At the r2SCAN level, a C–Si defect pair (C_O–Si_Ga) in monoclinic Ga2O3 (charge 0, at a 3-fold site of O and a 4-fold site of Ga, C1 symmetry, atom: the defect's Si, with 3 O and 1 C as neighbours) shows an Einstein frequency along the stiffest axis (all other atoms fixed) of 636 cm-1, a second-highest vibrational wavenumber from the single-atom partial Hessian (all other atoms frozen) of 585 cm-1 and a ν̃_E (softest axis, all other atoms fixed) of 570 cm-1.

According to PBEsol at r2SCAN's lattice, P on C's site next to vanadium (V, which isn't a vacancy) on Si's site in 4H-SiC (P63mc) (4H polytype, charge +2, C3v symmetry, atom: the defect's P, with 3 Si and 1 V as neighbours) has an Einstein frequency along the stiffest axis (all other atoms fixed) of 429 cm-1.